Computed values

HfS₃ (Cmcm), vacancy on the S sublattice (V_S), at (x, y, z) = (0.2, 0.91, 0.25), Wyckoff 8g / r2SCAN+rVV10 with HSE06 band edges / emission bandwidth at 300 K for hole capture by a center of charge -2: 0.40 eV
Ca3AsN (Pnma), As vacancy / r2SCAN with HSE06 band edges (remark: further charges may be stable) / FWHM at 300 K of the luminescence from electron capture by a centre of charge +2: 0.36 eV
O₆PdSr₃Zn (R-3c), H interstitial (Hᵢ) / r2SCAN with HSE06 band edges / emission bandwidth at 300 K for hole capture by a center of charge 0: 0.65 eV
BiHO₆Se₂ (Cc), substitutional Sn on the Bi site (Sn_Bi) / r2SCAN+rVV10 with HSE06 band edges / FWHM at 300 K of the luminescence from electron capture by a centre of charge 0: 0.70 eV
Al₅Bi₃O₁₂ (Ia-3d), substitutional Cr on the Al site (Cr_Al), on the 24d position, fractional coordinates 0.38, 0, 0.25 / r2SCAN with HSE06 band edges (remark: further charges may be stable) / emission bandwidth at 300 K for hole capture by a center of charge 0: 0.75 eV
BeKO₄P (Pna2₁), substitutional Cl on the O site (Cl_O), 4a (0.25, 0.04, 0.23) / r2SCAN with HSE06 band edges (remark: further charges may be stable) / emission bandwidth at 300 K for hole capture by a center of charge -1: 0.93 eV
BaBrHO (Pnma), Br interstitial (Brᵢ) / r2SCAN with HSE06 band edges / FWHM at 300 K of the luminescence from electron capture by a centre of charge 0: 0.62 eV
rutile O₂Ti (P4₂/mnm), substitutional F on the O site (F_O) / DD-RSH-CAM (remark: further charges may be stable) / emission bandwidth at 300 K for hole capture by a center of charge 0: 0.76 eV
zinc blende GeSi, substitutional Cd on the Ge site (Cd_Ge) / r2SCAN with HSE06 band edges / FWHM at 300 K of the luminescence from electron capture by a centre of charge 0: 0.22 eV
CN₂OSr₂ (R-3m), substitutional Li on the Sr site (Li_Sr) / r2SCAN with HSE06 band edges (remark: further charges may be stable) / FWHM at 300 K of the luminescence from electron capture by a centre of charge 0: 0.54 eV
S₂Sc₂Se (Immm), substitutional Zr on the Sc site (Zr_Sc) / r2SCAN with HSE06 band edges / emission bandwidth at 300 K for hole capture by a center of charge 0: 0.27 eV
MgO₁₀P₂Ti₂ (P2₁/c), vacancy on the O sublattice (V_O), Wyckoff 4e, x = 0.23, y = 0.16, z = 1.0 / r2SCAN with HSE06 band edges (remark: further charges may be stable) / emission bandwidth at 300 K for hole capture by a center of charge +1: 0.71 eV
Ca6HfO8 (Fm-3m), Ca vacancy / r2SCAN with HSE06 band edges / FWHM at 300 K of the luminescence from electron capture by a centre of charge -1: 0.65 eV
BBi₃O₉Te (P6₃), substitutional Si on the B site (Si_B) / r2SCAN with HSE06 band edges / emission bandwidth at 300 K for hole capture by a center of charge -1: 0.77 eV
S₂Sn (R-3m), substitutional Ni on the Sn site (Ni_Sn), direct coordinates 0 0 0.44, Wyckoff symbol 6c / r2SCAN+rVV10 with HSE06 band edges (remark: further charges may be stable) / emission bandwidth at 300 K for hole capture by a center of charge -1: 0.36 eV
Ruddlesden-Popper Sr2SnO4 (I4/mmm), N on O's site, site 4c at 0 0.5 0 / r2SCAN with HSE06 band edges (remark: further charges may be stable) / FWHM at 300 K of the luminescence from electron capture by a centre of charge 0: 0.67 eV